First-principles data

Crystal	Symmetry	Theory	Onset of direct absorption at 1 per μm [eV]	Calculated onset above band gap [eV]	Onset of direct absorption at 10 per μm [eV]	Direct absorption at 589 nm [per μm]	Efficiency of an ideal solar cell 0.5 μm thick by direct absorption [%]
C₇H₁₀ClN₃O₃S	P1̄, triclinic	r2SCAN+rVV10 shifted to the HSE06 gap	4.89	0.14	5.06	0.00	0.0